hexagonal Zr5NiSb3 (zirconium nickel antimonide) in P63/mcm, cobalt at the nickel position, Co doping level: 16.7% | HSEsol | near-Fermi-level density of states (DOS, window half-width ≈ 0.4 eV) 0.481 states/eV per atom
PtAg3 in Pm-3m, Cu substituting for Pt, 1 in 8 | MACE-MPA-0 (machine-learned potential) | ΔE_sub 0.3 eV
orthorhombic intermetallic Ba3Pd2Ga2(100) surface in Immm, 8.7 Å thick | r²SCAN | mean nearest-neighbor separation 2.843 Å | geometric slab thickness excluding atomic radii 7.209 Å | smallest interatomic separation 2.451 Å
MgHg2ZnTe4 in P3m1, Ag substituting for Zn, 1 in 4 | r²SCAN | ΔE_sub 1.1 eV
hexagonal intermetallic LaPtPdIn(10-10) surface in P63mc, 12.0 Å thick | HSE06 (remark: doubtful: it includes the strain energy of another functional's geometry) | surface energy per unit area 1.4 J m-2
monoclinic Sr4CrFeO6 (strontium chromium iron oxide) in C2/m | MACE-MPA-0 (machine-learned potential) (remark: not the ground state) | isotropic shear modulus μ (Hill approximation) 46.60 GPa | Young's modulus (Voigt–Reuss–Hill average) 117.4 GPa | highest zone-center phonon frequency of the computed cell 457.8 cm-1 | Poisson's ratio ν_H in the Hill approximation 0.260 | polycrystalline longitudinal sound velocity 5.411 km/s | speed of sound (shear waves, polycrystal) 3.082 km/s
ThOPo in P4/nmm | rVV10 | reciprocal of the direction-averaged inverse hole effective mass 0.291 m_e | isotropic shear modulus μ (Hill approximation) 30.27 GPa | Young's modulus (Voigt–Reuss–Hill average) 74.05 GPa | elastic stiffness coefficient c11 149.5 GPa | elastic stiffness coefficient c12 34.41 GPa
ScSbSe3 in R3m | rev-vdW-DF2 (remark: doubtful) | effective mass of electrons 0.76 m_e